[r²SCAN+rVV10//rev-vdW-DF2] reaction Ni(CO)₄* → Ni(CO)₃* + CO* on Si-terminated NiSi₂(111) precovered with 2.6 N(CH₃)₂ per nm², slab cell with a surface area of 1.15 nm² (remark: the same calculation in rev-vdW-DF2 missed its lab check on clean surfaces' barriers; it binds differently on the clean surface): TS energy shift, covered minus clean surface, gas-referenced = 0.26 eV
[r²SCAN+rVV10//rev-vdW-DF2] reaction CH₃CH(CH₃)OH* → CH₃C(CH₃)OH* + H* on Rh(111) precovered with 1.3 hfac per nm², 1.57 nm² cell, hfac: hexafluoroacetylacetonate (remark: the same calculation in rev-vdW-DF2 missed its lab check on clean surfaces' barriers; the slab's lower magnetic state isn't used; the clean surface's cell may differ in width): TS energy shift, covered minus clean surface, gas-referenced = -0.27 eV
[RPBE//rev-vdW-DF2] surface reaction SiH₂Cl₂* → SiH₂Cl* + Cl* on the silicon-terminated (111) face of C54-phase TiSi₂ at an initial C₆H₆ coverage of 1.7 per nm², slab cell with a surface area of 1.82 nm² (remark: the saddle has no imaginary mode on a rigid slab; the clean surface's value is doubtful; the clean surface's cell may differ in width): TS energy shift, covered minus clean surface, gas-referenced = 0.02 eV
[optB88-vdW//rev-vdW-DF2] Al(CH₃)₂Cl* → Al(CH₃)₂* + Cl* step on RuAl(100) with Al termination and 2.5 EtCp per nm² preadsorbed, slab cell with a surface area of 1.61 nm² (remark: the same calculation in rev-vdW-DF2 missed its lab check on clean surfaces' barriers; the saddle has no imaginary mode on a rigid slab; the layer rearranges into a higher form than its reference, and a lower one may exist; the search may have missed a lower arrangement of the layer; the clean surface's cell may differ in width; it binds differently on the clean surface): TS energy shift, covered minus clean surface, gas-referenced = 0.66 eV